DFT results

gaseous Ru(C2H4)(CO), name: carbonyl(ethylene)ruthenium
functional: PBE0-D3(BJ)//ωB97X-D3(BJ)
remark: not checked against measurements
E(neutral) − E(anion) at the anion's equilibrium geometry: 1.43 eV

gaseous FeH(CO)3, name: tricarbonylhydridoiron
functional: PBE0-D3(BJ)//ωB97X-D3(BJ)
remark: not checked against measurements; a ground state's spin is unsure
E(neutral) − E(anion) at the anion's equilibrium geometry: 2.83 eV

gaseous Htriaz, name: 1,3-diisopropyltriazene
functional: PBE0-D3(BJ)//ωB97X-D3(BJ)
remark: not checked against measurements; more diffuse functions might bind the anion more; the ion is at best metastable
E(neutral) − E(anion) at the anion's equilibrium geometry: 0.14 eV

gaseous BCl2(OEt), name: dichloro(ethoxy)borane
functional: CCSD(T)//ωB97X-D3(BJ)
remark: not checked against measurements; the ion is at best metastable
E(neutral) − E(anion) at the anion's equilibrium geometry: 1.56 eV

gaseous RhCl(NH2), name: amidochlororhodium
functional: B2GP-PLYP-D3(BJ)//ωB97X-D3(BJ)
remark: not checked against measurements; an electronic state is unsure
E(neutral) − E(anion) at the anion's equilibrium geometry: 2.46 eV

gaseous RhH2F, name: fluorodihydridorhodium
functional: ωB97M-V//ωB97X-D3(BJ)
remark: not checked against measurements
E(neutral) − E(anion) at the anion's equilibrium geometry: 2.84 eV

gaseous AlF3(OMe2), name: (dimethyl ether)trifluoroaluminium
functional: PBE0-D3(BJ)//ωB97X-D3(BJ)
remark: not checked against measurements; the ion is at best metastable
vertical photodetachment energy of the anion (loosely associated fragments): 2.52 eV

gaseous ZnEt2(NHMe2), name: (dimethylamine)diethylzinc
functional: r2SCAN-D4//ωB97X-D3(BJ)
remark: not checked against measurements; the ion is at best metastable
vertical photodetachment energy of the anion (loosely associated fragments): 0.38 eV

gaseous 1-C4F8, name: octafluoro-1-butene
functional: PBE0-D3(BJ)//ωB97X-D3(BJ)
remark: not checked against measurements
E(neutral) − E(anion) at the anion's equilibrium geometry: 2.21 eV

gaseous MoOCl(NEt2), name: chloro(diethylamido)oxomolybdenum
functional: PBE0-D3(BJ)//ωB97X-D3(BJ)
remark: not checked against measurements
E(neutral) − E(anion) at the anion's equilibrium geometry: 1.27 eV

gaseous 2-C4F6, name: hexafluoro-2-butyne
functional: CCSD(T)//ωB97X-D3(BJ)
remark: not checked against measurements
E(neutral) − E(anion) at the anion's equilibrium geometry: 2.17 eV

gaseous GeMe3Cl, name: chlorotrimethylgermane
functional: r2SCAN-D4//ωB97X-D3(BJ)
remark: not checked against measurements; the ion is at best metastable
vertical photodetachment energy of the anion (loosely associated fragments): 3.21 eV